First-principles data

formula  space group  system  theory  remark  mean electron mass [m_e]
ordered Zr₀.₂₅Ti₀.₇₅O₂  Immm, orthorhombic  -  GFN1-xTB (tight binding)  doubtful  1.51
ordered Y₃Sc₀.₅In₀.₅N₄  C2/m, monoclinic  +1.5% uniaxial strain along [100]  GGA-PBEsol  -  0.26
O₄SiTi  C2, monoclinic  at 4 GPa  GGA-PBEsol  -  3.87
CdMgO₃Zn  Cm, monoclinic  +0.5% biaxial strain in the (001) plane  LDA  -  0.16
O₆Pb₂SnTi  Amm2, orthorhombic  +4.5% shear strain between [001] and [010]  MS2  -  0.39
Ba₂O₆PbZr  P4/mmm, tetragonal  on the lattice of Ba2ZrTiO6  GGA-PBEsol  -  0.32
GeSi3O8  C2  +2% biaxial strain in the (001) plane, other dimensions held  rev-vdW-DF2  -  0.58
Sc2In2GaN5  Cm  -  GGA-PBEsol  -  0.20
O₆V₂Zn  C2, monoclinic  -  GGA-PBEsol  doubtful  3.55
ordered Na₀.₅K₀.₅NbO₃  R3, rhombohedral  -  WC  -  0.56
ordered CdSe₀.₂₅Te₀.₇₅  Cm, monoclinic  -  GGA-PBE  -  0.05
In₂N₄ScY  Fmmm, orthorhombic  +3% uniaxial strain along [010], other dimensions held  GGA-PBE  -  0.17
ordered W₀.₂₅Mo₀.₇₅S₂  Imm2, orthorhombic  +2% biaxial strain in the (010) plane  GFN1-xTB (tight binding)  -  0.75
TiZrO4  R-3m  at 9 GPa  GGA-PBE  -  0.95
TaNbO5  Pmm2  +0.5% uniaxial strain along [001]  GGA-PBE  -  0.62
Ga6P5As  Cm  -  GGA-PBE  doubtful  0.23